Simulation summary

With PBEsol, we obtain for HfTi2MoN2 in C2 (remark: doubtful: the cell and its end members may not have kept one structure) a Ti3MoN2–Hf3MoN2 mixing energy (Imm2 endmembers as reference) of 5.498 meV atom⁻¹.